| crystal | space group | system | method | remark | result |
|---|---|---|---|---|---|
| YMnF<sub>6</sub> | Fm-3m | - | LDA (VWN) | - | near-Fermi-level density of states (DOS, window half-width ≈ 0.2 eV) 0.501 states/eV per atom; spin polarisation near the Fermi level 100 %; highest spin moment of any atom 3.425 μ_B |
| η-AuSn<sub>4</sub> | Ccce | - | PBEsol+D3(BJ) | - | near-Fermi-level density of states (DOS, window half-width ≈ 0.2 eV) 0.418 states/eV per atom |
| Ta<sub>5</sub>Pt<sub>3</sub> | Cmmm | - | DFT-HSE06 | - | near-Fermi-level density of states (DOS, window half-width ≈ 0.2 eV) 0.541 states/eV per atom; isotropic shear modulus μ (Hill approximation) 75.86 GPa; Hill Young's modulus E<sub>H</sub> 206.5 GPa; Poisson's ratio ν<sub>H</sub> in the Hill approximation 0.361; longitudinal wave speed c<sub>L</sub> in a polycrystal 4.339 km s⁻¹; polycrystalline transverse sound velocity 2.024 km s⁻¹ |
| CaLuSeS | R3m | - | DFT-PBEsol | - | near-Fermi-level density of states (DOS, window half-width ≈ 0.2 eV) 0.321 states/eV per atom; average v<sub>F</sub> 6.704 10⁵ m/s; isotropic shear modulus μ (Hill approximation) 49.20 GPa; Hill Young's modulus E<sub>H</sub> 121.5 GPa; stiffness matrix element C11 139.2 GPa; stiffness matrix element C12 35.87 GPa |
| NiPtAl2 | P4/mmm | on the lattice of RuPtAl2 | DFT-r2SCAN | - | near-Fermi-level density of states (DOS, window half-width ≈ 0.2 eV) 0.388 states/eV per atom; average v<sub>F</sub> 7.270 10⁵ m/s; highest spin moment of any atom 0.000 μ_B |
| Nb<sub>2</sub>AuB<sub>2</sub> | Cmmm | - | HISS | - | near-Fermi-level density of states (DOS, window half-width ≈ 0.2 eV) 0.222 states/eV per atom |
| BaAu<sub>3</sub>Si | Pm-3m | - | DFT-r2SCAN | - | near-Fermi-level density of states (DOS, window half-width ≈ 0.2 eV) 0.297 states/eV per atom; intraband plasma frequency ω<sub>p</sub> (isotropic average) 6.160 eV; orientation-averaged ρλ product 14.39 10⁻¹⁶ Ω m²; energy relative to the I4mm phase 55.99 meV atom⁻¹ |
| CrAg<sub>8</sub> | I4/mmm | - | DFT-PBEsol | - | near-Fermi-level density of states (DOS, window half-width ≈ 0.2 eV) 0.307 states/eV per atom; spin polarisation near the Fermi level -9.97 %; isotropic shear modulus μ (Hill approximation) 35.58 GPa; Hill Young's modulus E<sub>H</sub> 96.89 GPa; stiffness matrix element C11 177.4 GPa; stiffness matrix element C12 68.26 GPa |
| TiGaTa2C4 | No. 10 | - | rVV10 | - | near-Fermi-level density of states (DOS, window half-width ≈ 0.2 eV) 0.240 states/eV per atom |
| IrZnIn<sub>2</sub> | P6<sub>3</sub>/mmc | - | DFT (LDA) | - | near-Fermi-level density of states (DOS, window half-width ≈ 0.2 eV) 0.233 states/eV per atom |
| Rb2AgAuTe2 | P-6m2 | on the lattice of K2AgAuTe2 | LAK | - | near-Fermi-level density of states (DOS, window half-width ≈ 0.2 eV) 0.031 states/eV per atom |
| Hf2TaW2N5 | P3m1 | - | OFR2 | - | near-Fermi-level density of states (DOS, window half-width ≈ 0.2 eV) 0.300 states/eV per atom |
| ZrZn<sub>2</sub> | P6<sub>3</sub>/mmc | - | DFT-HSE06 | - | near-Fermi-level density of states (DOS, window half-width ≈ 0.2 eV) 0.274 states/eV per atom |
| YMnIr<sub>2</sub>Al | I-4m2 | - | DFT-PBEsol | not the ground state | near-Fermi-level density of states (DOS, window half-width ≈ 0.2 eV) 0.855 states/eV per atom; spin polarisation near the Fermi level 22.07 %; isotropic shear modulus μ (Hill approximation) 33.72 GPa; Hill Young's modulus E<sub>H</sub> 93.92 GPa; stiffness matrix element C11 182.7 GPa; stiffness matrix element C12 109.9 GPa |
| In<sub>5</sub>N<sub>2</sub>P<sub>2</sub>As | R3m | +0.8% biaxial strain parallel to (0001) | TASK | - | near-Fermi-level density of states (DOS, window half-width ≈ 0.2 eV) 0.059 states/eV per atom |
| YRu<sub>2</sub>Sb<sub>2</sub> | I4/mmm | - | DFT-HSE06 | - | near-Fermi-level density of states (DOS, window half-width ≈ 0.2 eV) 0.297 states/eV per atom; isotropic shear modulus μ (Hill approximation) 54.78 GPa; Hill Young's modulus E<sub>H</sub> 144.9 GPa; stiffness matrix element C11 201.8 GPa; stiffness matrix element C12 114.1 GPa; stiffness matrix element C13 93.02 GPa |
| LaSc<sub>2</sub>Ga<sub>3</sub> | P4/mmm | - | HISS | - | near-Fermi-level density of states (DOS, window half-width ≈ 0.2 eV) 0.357 states/eV per atom; isotropic shear modulus μ (Hill approximation) 44.95 GPa; Hill Young's modulus E<sub>H</sub> 112.1 GPa; stiffness matrix element C11 102.0 GPa; stiffness matrix element C12 61.87 GPa; stiffness matrix element C13 55.07 GPa |
| FeIr2Cd3 | P4/mmm | on the lattice of FeIr2Al3 | DFT-HSE06 | - | near-Fermi-level density of states (DOS, window half-width ≈ 0.2 eV) 0.258 states/eV per atom; spin polarisation near the Fermi level -26.68 %; highest spin moment of any atom 2.960 μ_B |
| TiNbW2N4 | Amm2 | - | AM05 | - | near-Fermi-level density of states (DOS, window half-width ≈ 0.2 eV) 0.274 states/eV per atom |
| In<sub>2</sub>GaN<sub>2</sub>As | P3m1 | [1-100]–[11-20] shear strain: +4.5% | DFT-PBEsol | - | near-Fermi-level density of states (DOS, window half-width ≈ 0.2 eV) 0.097 states/eV per atom; E(ε) − E(0) 5.707 meV atom⁻¹; stress in shear 2.180 GPa |
| LaIr<sub>2</sub> | Fd-3m | lattice fixed to that of NdIr<sub>2</sub> | DFT-PBEsol | - | near-Fermi-level density of states (DOS, window half-width ≈ 0.2 eV) 0.538 states/eV per atom |
| CdHgSe2 | R3m | - | DFT (LDA) | - | near-Fermi-level density of states (DOS, window half-width ≈ 0.2 eV) 0.265 states/eV per atom; average v<sub>F</sub> 1.922 10⁵ m/s |
| BaMgGe | P4/nmm | - | DFT-PBEsol | - | near-Fermi-level density of states (DOS, window half-width ≈ 0.2 eV) 0.110 states/eV per atom |
| La5LuIn2N2 | I4/mmm | - | DFT-PBEsol | - | near-Fermi-level density of states (DOS, window half-width ≈ 0.2 eV) 0.539 states/eV per atom; isotropic shear modulus μ (Hill approximation) 46.95 GPa; Hill Young's modulus E<sub>H</sub> 116.6 GPa; stiffness matrix element C11 126.0 GPa; stiffness matrix element C12 53.65 GPa; stiffness matrix element C13 44.04 GPa |
| RuCo<sub>2</sub>Ga | Fm-3m | - | DFT (LDA) | - | near-Fermi-level density of states (DOS, window half-width ≈ 0.2 eV) 1.239 states/eV per atom; average v<sub>F</sub> 1.863 10⁵ m/s; spin polarisation near the Fermi level -46.13 %; stiffness matrix element C11 238.3 GPa; stiffness matrix element C12 245.2 GPa; stiffness matrix element C44 122.2 GPa |
| Ga<sub>4</sub>Sn | C2/m | - | WC | - | near-Fermi-level density of states (DOS, window half-width ≈ 0.2 eV) 0.353 states/eV per atom; intraband plasma frequency ω<sub>p</sub> (isotropic average) 7.679 eV; orientation-averaged ρλ product 10.13 10⁻¹⁶ Ω m² |
| Ti<sub>5</sub>Re<sub>3</sub> | P4/mmm | - | DFT-r2SCAN | - | near-Fermi-level density of states (DOS, window half-width ≈ 0.2 eV) 1.153 states/eV per atom |
| Zr<sub>3</sub>PtNi<sub>2</sub>Zn<sub>3</sub> | P-62m | - | DFT-PBEsol | - | near-Fermi-level density of states (DOS, window half-width ≈ 0.2 eV) 0.714 states/eV per atom |
| SrZrCu<sub>2</sub>Zn<sub>2</sub> | P-3m1 | lattice fixed to that of SrZrPt<sub>2</sub>Zn<sub>2</sub> | DFT-r2SCAN | - | near-Fermi-level density of states (DOS, window half-width ≈ 0.2 eV) 0.671 states/eV per atom; intraband plasma frequency ω<sub>p</sub> (isotropic average) 4.241 eV; Drude plasma frequency for light polarized in the basal plane 5.026 eV; orientation-averaged ρλ product 13.58 10⁻¹⁶ Ω m²; ρλ perpendicular to the c-axis 9.903 10⁻¹⁶ Ω m² |
| L12 PtPd<sub>3</sub> | - | -2% biaxial strain parallel to (001) | DFT (LDA) | - | near-Fermi-level density of states (DOS, window half-width ≈ 0.2 eV) 1.895 states/eV per atom; ⟨σ<sub>∥</sub>⟩ (tension positive) -4.838 GPa |
| NiCo5 | P2/m | on the lattice of NiCu5 | DFT-HSE06 | - | near-Fermi-level density of states (DOS, window half-width ≈ 0.2 eV) 0.202 states/eV per atom; spin polarisation near the Fermi level 2.95 %; highest spin moment of any atom 2.198 μ_B |
| TaHfSi<sub>2</sub>P<sub>2</sub> | P4mm | lattice fixed to that of TaNbSi<sub>2</sub>P<sub>2</sub> | LDA (VWN) | - | near-Fermi-level density of states (DOS, window half-width ≈ 0.2 eV) 0.202 states/eV per atom |